DFT results

When a (10-13) slab of YZr2B6 (space group P6/mmm) is calculated with r2SCAN, the work function φ is 3.64 eV.

We ran r2SCAN on the (102) surface of TaWSi4 (space group P4/nmm) and found that its work function φ is 5.04 eV.

When a (10-17) slab of Nb4BAs3 (space group P63/mmc) is calculated with PBEsol, the work function φ is 4.32 eV.

We ran r2SCAN on the (0001) surface of LiMgO (space group P-3m1) and found that its work function φ is 3.58 eV.

We ran r²SCAN+rVV10 on a (101) slab of ThSnS (space group P4/nmm) and found that its work function φ is 4.30 eV.

We ran r2SCAN on a (101) slab of HoRuGe (space group Pnma) and found that its work function φ is 3.13 eV.

We ran r2SCAN on a (211) slab of OsGeSi (space group Cmce) and found that its work function φ is 4.81 eV.

When a (100) slab of Pt2ZrO4 (space group I41/a) is calculated with r2SCAN, the work function φ is 6.04 eV.